First-principles data

Task: estimate the r2SCAN result for the FeCo3Pd2(10-10) surface in P-3m1 (film 9.0 angstroms in thickness).
Answer: computed band gap 0.0 eV

Q: What does HSE06 give for the Y2ScIn2(100) surface in P4/mbm (film 15.6 angstroms in thickness)?
A: The computed band gap is 0.0 eV.

Q: What does HSE06 give for the (11-20) surface of Ca2SnTe3 in P-3m1 (8.9 Å film)?
A: The computed band gap is 1.9 eV.

Task: estimate the revPBE0 result for Ag2CdGeTe4 in I-4.
Answer: computed band gap 1.5 eV

Q: What does LDA give for a (100) slab of Hf4Se (around 8 angstroms thick, outermost hafnium swapped out for tin)?
A: The computed band gap is 0.0 eV.

Task: estimate the r2SCAN result for the TiGa2(001) surface in I4_1/amd (film 6.0 angstroms in thickness).
Answer: computed band gap 0.0 eV

Q: What does HSE06 give for K2ScInO4 in P2/m?
A: The computed band gap is 4.5 eV.

Task: estimate the PBEsol result for a (110) slab of Ca3Mg2Al (around 11 angstroms thick, outermost calcium swapped out for barium).
Answer: computed band gap 0.0 eV

Task: estimate the HSE03 result for Ag2BiO4 in I4_1/a.
Answer: computed band gap 0.0 eV

Q: What does r2SCAN give for the CaFeNiSi2(100) surface in I-4m2 (film 7.7 angstroms in thickness)?
A: The computed band gap is 0.0 eV.

Task: estimate the LAK result for Be3CuS4 in P-43m.
Answer: computed band gap 0.0 eV

Task: estimate the r2SCAN result for the (110) surface of Zr4CN3 in P4/mmm (11.5 Å film).
Answer: computed band gap 0.0 eV

Task: estimate the r²SCAN+SOC result for the GaAl4P2As3(11-20) surface in R3m (film 7.9 angstroms in thickness).
Answer: computed band gap 1.5 eV

Q: What does HSE03 give for the MgSn4Te5(11-20) surface in R-3m (film 8.8 angstroms in thickness)?
A: The computed band gap is 1.2 eV.

Q: What does vdW-DF-cx give for a (110) slab of ZrTiPd2 (film thickness ~13 Å, plane indexed on the ordered lattice, Zn replacing the outermost Pd atoms)?
A: The computed band gap is 0.0 eV.

Q: What does HSE06 give for the Ca2MgS3(010) surface in Immm (film 13.8 angstroms in thickness)?
A: The computed band gap is 3.8 eV.

Task: estimate the PBEsol result for a (101) slab of PtTe (around 14 angstroms thick, outermost tellurium swapped out for oxygen).
Answer: computed band gap 0.0 eV

Task: estimate the SOGGA result for the Ba3Zn4Ge2(010) surface in C2/m (film 8.8 angstroms in thickness).
Answer: computed band gap 0.0 eV

Task: estimate the PBEsol result for the Ta2CoSi2(100) surface in C2/m (film 4.2 angstroms in thickness).
Answer: computed band gap 0.0 eV

Task: estimate the HSE06 result for the (010) surface of Mg6SSe5 in C2/m (5.7 Å film).
Answer: computed band gap 1.0 eV

Q: What does HSE06 give for the MgRhSi2(010) surface in Cmcm (film 17.9 angstroms in thickness)?
A: The computed band gap is 0.0 eV.

Task: estimate the HSEsol result for an atomically thin sheet of GeSbSe in C2/m (thickness of 2 layers).
Answer: computed band gap 0.8 eV

Q: What does HSE06 give for the CsRbBr2F2(100) surface in I4mm (film 8.3 angstroms in thickness)?
A: The computed band gap is 3.1 eV.

Task: estimate the HSE06 result for the LaRhGe(11-20) surface in P6_3/mmc (film 6.4 angstroms in thickness).
Answer: computed band gap 0.0 eV